First-principles data

With r2SCAN, we obtain for an O atom (bonded to 1 In, 1 Ga and 1 Zn; 1.59 Å from the defect) at an O vacancy holding two H (charge +2; as one H on metal and a hydroxyl; the missing O was bonded to 3 In and 1 Zn; nearest metals Zn at 1.7 Å, In at 2.2 Å, In at 2.3 Å, In at 2.5 Å and Zn at 3.0 Å) in non-crystalline InGaZnO4 (remark: not checked against measurements; a learned potential made the glass; without the cell's charged background, about 0.2 eV higher per unit of positive charge; with the core hole its sign may differ) a ΔE_B(O 1s, initial state) with respect to the pristine-film O average of 0.00 eV and a change in the atom's initial-state O 1s binding energy on introducing the defect of 0.30 eV.